{"formula": "Cs4Pd2Te3Se", "sg": "Cmc21", "case": "Cm ordered phase, 50% dissimilar pairs", "xc": "optPBE-vdW", "remark": "doubtful: it includes the strain energy of another functional's geometry", "energy relative to the Pm ordering [meV/atom]": 2.327}